{"compound": "cubic Ag3VSe4", "space_group": "P-43m", "method": "HSE", "calculated widest gap in the density of states around E_F [eV]": 1.561, "calculated energy gap between occupied and unoccupied states [eV]": 1.561}
{"compound": "stannite Cu2CdGeTe4", "system": "chromium-for-copper substitution, on 1 of 8 sublattice sites", "method": "r²SCAN", "remark": "doubtful: the moment doesn't fit the electron count, so bands are partly filled on this k-mesh", "calculated widest gap in the density of states around E_F [eV]": 0.331, "calculated energy gap between occupied and unoccupied states [eV]": 0.000}
{"compound": "monoclinic MgV2O6", "space_group": "C2/m", "system": "neutral neon in an interstitial position, 54-atom simulation cell", "method": "LDA", "calculated widest gap in the density of states around E_F [eV]": 2.510, "calculated energy gap between occupied and unoccupied states [eV]": 2.510}
{"compound": "rhombohedral InGa3Se3S", "space_group": "R3m", "system": "cadmium-for-gallium substitution (next to 1 Ga and 3 S), on 1 of 12 sublattice sites", "method": "LDA", "calculated widest gap in the density of states around E_F [eV]": 0.369, "calculated energy gap between occupied and unoccupied states [eV]": 0.000}
{"compound": "chalcopyrite AgGaS2", "space_group": "I-42d", "system": "platinum-for-silver substitution, 12.5% Pt-doped", "method": "r²SCAN", "calculated widest gap in the density of states around E_F [eV]": 0.460, "calculated energy gap between occupied and unoccupied states [eV]": 0.460, "experimental value": "undoped AgGaS2 (I-42d): band gap 2.56 eV"}
{"compound": "rhombohedral MnIn2HfO6", "space_group": "R3", "method": "BLYP", "remark": "doubtful", "calculated widest gap in the density of states around E_F [eV]": 0.793}
{"compound": "SrGa2O4", "space_group": "Ama2", "system": "neutral O interstitial, 42-atom cell", "method": "HSE", "calculated widest gap in the density of states around E_F [eV]": 2.570, "calculated energy gap between occupied and unoccupied states [eV]": 2.570, "total magnetization of the cell [μ_B]": 2, "largest local magnetic moment (spin contribution) [μ_B]": 1.409, "experimental value": "undoped SrGa2O4 (phase not stated): optical gap 4.7 eV (optical absorption)"}
{"compound": "orthorhombic Cu2InGaO4", "space_group": "Imm2", "method": "N12", "calculated widest gap in the density of states around E_F [eV]": 0.784, "calculated energy gap between occupied and unoccupied states [eV]": 0.784}